DFT results

Crystal  Symmetry  Case  Functional  Result
In2HfSiO7  Cm  -  HSEsol  calculated E$_g$ 4.33 eV
Ag$_2$GeO$_3$(100)  Pmmn  4.6 Å slab  DFT (PBEsol)  surface energy σ 0.78 J/m2